DFT results

the reaction SiH3CH3* → SiH2CH3* + H* on Si-terminated C54-TiSi2(111) precovered with 17.6 Ti per nm² (1.36 nm² cell) was studied in harmonic transition-state theory on RPBE//rev-vdW-DF2 (remark: the program warned about an electronic state), where its log10 of the probability of reaction per surface impingement from the gas at 300 °C equals 0.0.

the splitting of surface-bound AlI3 into surface-bound AlI2 and I on the Al/Ni-terminated (110) face of NiAl already carrying 3.2 PF3 adsorbates per square nanometer (lateral cell area: 0.94 nm²) was studied in harmonic transition-state theory on RPBE//rev-vdW-DF2 (remark: the saddle has no imaginary mode on a rigid slab; the layer rearranges into a higher form than its reference, and a lower one may exist; any barrier to entering the layer is left out; an earlier saddle may be higher; may be too fast, as any rise to the separated fragments isn't counted), where its log10 of the reactive sticking coefficient at 300 °C, neglecting site blocking by the layer equals -14.1.